Computed values

At the r2SCAN+rVV10 level, the band of the Si-H stretch of SiH bonded to three Si (one mode per cell) at the reacting site after the step SiH2Cl2(g) → SiHCl2* + H* (at the two atoms of one dimer (bare Si and bare Si)) on clean Si(001)-2×1 (2.4 nm² cell) (remark: the product may have lower forms) shows a d$_{avg}$ of the bonds involved in the stretching mode of 1.492 angstrom and a longitudinal Cartesian force constant between the bonded atoms of 16.2 eV/Å². At the rev-vdW-DF2 level, the band of the symmetric Si-Cl stretch of Cl bonded to Si (mixed with the skeletal bend at SiH bonded to two Cl and O; one mode per cell) at the reacting site before the step O-SiHCl2* + H2O → O-SiHCl(OH)* + HCl (earlier: SiHCl3 binds at O-H and loses Cl as HCl) on amorphous SiO$_{2}$ slab bearing 4.1 OH per square nanometer of surface (1.5 nm² cell) (remark: one small patch, and a learned potential made the glass) shows a d$_{avg}$ of the bonds involved in the stretching mode of 2.068 angstrom.